Simulation summary

Sc2WMoC3 [Cm] by r²SCAN → ρλ along the worst axis 38.5 ×10⁻¹⁶ Ω m²
SrGaGe [Imm2] by r²SCAN → ρλ along the worst axis 40.3 ×10⁻¹⁶ Ω m²
V2CrFe [P4/mmm] by r²SCAN → ρλ along the worst axis 10.6 ×10⁻¹⁶ Ω m², transport spin polarization P_t -10 %
RhPtSn [P63/mmc] by r²SCAN → ρλ along the worst axis 30.9 ×10⁻¹⁶ Ω m²
hexagonal YCu3Al2 [P6/mmm] by r²SCAN → ρλ along the worst axis 12.0 ×10⁻¹⁶ Ω m²
marcasite-type cobalt diarsenide by r²SCAN → ρλ along the worst axis 47.8 ×10⁻¹⁶ Ω m²
orthorhombic BiIn2Te3 [Immm] by r2SCAN+rVV10 → ρλ along the worst axis 22.0 ×10⁻¹⁶ Ω m²
orthorhombic Zr3Cu4Si4 [Immm] by r²SCAN → ρλ along the worst axis 20.5 ×10⁻¹⁶ Ω m²
hexagonal Zr5AgGe3 [P6_3/mcm] by r²SCAN → ρλ along the worst axis 75.9 ×10⁻¹⁶ Ω m²
orthorhombic UAl [Pmma] by r²SCAN → ρλ along the worst axis 14.7 ×10⁻¹⁶ Ω m²
monoclinic Ca2Pt2ZnSn3 [Cm] by r²SCAN → ρλ along the worst axis 32.8 ×10⁻¹⁶ Ω m²
tetragonal MgRh3In2 [P4/mmm] by r²SCAN → ρλ along the worst axis 23.8 ×10⁻¹⁶ Ω m²
Ag6Ga8Sn [R-3] by r²SCAN → ρλ along the worst axis 21.3 ×10⁻¹⁶ Ω m²
Cu7AlSe8 [C2] by r²SCAN → ρλ along the worst axis 23.8 ×10⁻¹⁶ Ω m²
HfTa2Pd9 [I4/mmm] by r²SCAN → ρλ along the worst axis 35.0 ×10⁻¹⁶ Ω m²
monoclinic Th4GeAsS2 [P2/m] by r2SCAN+rVV10 → ρλ along the worst axis 17.5 ×10⁻¹⁶ Ω m²
tetragonal TiPdPt14 [P4/mmm] by r²SCAN → ρλ along the worst axis 7.64 ×10⁻¹⁶ Ω m²
Pd3Zn3Al2 [P-62m] by r²SCAN → ρλ along the worst axis 15.7 ×10⁻¹⁶ Ω m²
NaSrZn2F8 [I-4] by r²SCAN → ρλ along the worst axis 120 ×10⁻¹⁶ Ω m², transport spin polarization P_t -100 %
orthorhombic Cr2Ni5Rh [Immm] by r²SCAN → ρλ along the worst axis 7.34 ×10⁻¹⁶ Ω m², transport spin polarization P_t -20 %
Y6ZnSb2 [P-62m] by r2SCAN+rVV10 → ρλ along the worst axis 105 ×10⁻¹⁶ Ω m², transport spin polarization P_t 79 %
CaAg11Al [C2/m] by r²SCAN → ρλ along the worst axis 17.3 ×10⁻¹⁶ Ω m²
orthorhombic Cs5PtAu2 [Pbam] by r²SCAN → ρλ along the worst axis 126 ×10⁻¹⁶ Ω m²
hexagonal Ti3V2As3 [P6_3/mcm] by r²SCAN → ρλ along the worst axis 27.4 ×10⁻¹⁶ Ω m², transport spin polarization P_t -2 %
orthorhombic Sc2Zn3Sn [Fmmm] by r²SCAN → ρλ along the worst axis 19.2 ×10⁻¹⁶ Ω m², transport spin polarization P_t 13 %
orthorhombic Sc8Rh2Al [Imm2] by r²SCAN → ρλ along the worst axis 38.0 ×10⁻¹⁶ Ω m²
tetragonal Sr2MgAg4In3 [P-4m2] by r²SCAN → ρλ along the worst axis 27.8 ×10⁻¹⁶ Ω m²
monoclinic La6CoIrSn2 [C2/m] by r²SCAN → ρλ along the worst axis 37.2 ×10⁻¹⁶ Ω m²
monoclinic LaFeGa [C2/m] by r²SCAN → ρλ along the worst axis 31.3 ×10⁻¹⁶ Ω m², transport spin polarization P_t 16 %
monoclinic K2CoBr2Cl4 [C2/m] by r2SCAN+U+rVV10 → ρλ along the worst axis 103 ×10⁻¹⁶ Ω m², transport spin polarization P_t 94 %
MgPd2ZnAl2 [P-3m1] by r²SCAN → ρλ along the worst axis 16.0 ×10⁻¹⁶ Ω m²
trigonal SrMgIrO6 [P312] by r²SCAN → ρλ along the worst axis 139 ×10⁻¹⁶ Ω m², transport spin polarization P_t 80 %